Crystal; Space group; Case; Functional; Workfunction [eV]
AgAu2Mg2(1 0 0); P4/mbm; d_slab = 11.2 Å; r2SCAN+SOC; 3.93
Sn3Yb; -; (111)-cut slab, thickness ~11 Å, In replacing the outermost Sn atoms; DFT-r2SCAN; 3.72
Co3Fe5(1 0 0); I4/mmm; d_slab = 5.9 Å; DFT-PBEsol; 4.93
Sc5ZrSb6; C2/m; (010) surface, 18.4 Å film; DFT-r2SCAN; 3.99
AgAl2V(1 1 0); P4/mmm; d_slab = 9.7 Å; HSE12s; 4.44
Cu2Ni2Ru(11-20); R-3m; d_slab = 8.9 Å; DFT-HSE06; 4.36
Ta5Mo3; P4/mmm; (110) surface, 11.4 Å film; DFT-HSE06; 4.76
ZrNiAuAl; P-3m1; (11-20) surface, 10.6 Å film; DFT-HSE06; 4.40
La3NiPt2Sn3; -; (10-10)-cut slab, thickness t ≈ 13 Å (ordered-cell indices); rVV10; 3.17
AsPdRh; -; (10-10)-cut slab, slab thickness of about 11 Å, indexed in the ordered cell, Pd atoms nearest the surface replaced with Ni; DFT-HSE06; 4.77
PdNi5; P-3m1; (10-10) surface, 4.4 Å film; DFT-r2SCAN; 4.61
Nb3Se8W; Cm; two-dimensional (2D) nanosheet, 1 monolayer; rVV10; 5.51
ZnP2 (zinc diphosphide); Pna21; (0 1 0) surface, d_slab = 7.6 Å; DFT-PBEsol; 5.11
Al8Rh(1 0 1); I4/mmm; d_slab = 10.7 Å; DFT-HSE06; 4.24
Ni3Rh(1 1 1); Pm-3m; d_slab = 8.2 Å; DFT (LDA); 5.49
AlCaIr2Zr(1 0 0); I-4m2; d_slab = 8.4 Å; r2SCAN+SOC; 3.58